Simulation summary

According to r²SCAN+rVV10, an isolated Ti adatom on Al(111) under 1.5% biaxial compressive strain has a distance to the nearest Al atom (at its lowest site) of 2.59 Å, a height above the clean surface's outermost atom (at its lowest site) of 1.92 Å and a magnitude of its Hirshfeld spin moment (at its lowest site) of 2.06 μB.